formula, symmetry, theory, remark, ΔH_f [eV per atom]
Ir2CoNi5Si8, Pm, DFT (PBE), -, -0.56
ordered Sn0.25Ge0.375Si0.375, P3m1, DFT (PBE), -, 0.10
CuNbO3, R-3c, RPBE, doubtful: it includes the strain energy of another functional's geometry, -1.73
ordered Ta0.5Nb0.5Mo, P2/m, PET-OMAD-S (machine-learned potential), -, -0.08